monoclinic HfO2 in P21/c, Na on Hf's site, net spin 1 μB at charge -2 and 0 μB at charge -3 / HISS (remark: one charge is never the lowest (negative U); the host also self-traps holes; such values missed their lab check) / vertical emission energy if radiative (hole capture at charge -3): 0.40 eV / vertical photoionization energy (hole release from charge -2): 3.69 eV